DFT (PBEsol) run on alpha-Li3Sb finished: bulk modulus = 30 GPa
PET-MAD-S 1.6+D3(BJ) (machine-learned potential) run on HfO2 [Pa-3, No. 205] finished: bulk modulus = 256 GPa [experiment: HfO2 (PbCl2 type, Pnma): bulk modulus = 340 GPa]